Compound & Space group & Case & Theory & Ionization potential [eV] \\
\hline
zincblende Si$_{0.5}$Ge$_{0.5}$ & F-43m & (110) facet, 7.9 Å thick hydrogen-passivated film & DFT (PBE) & 4.60 \\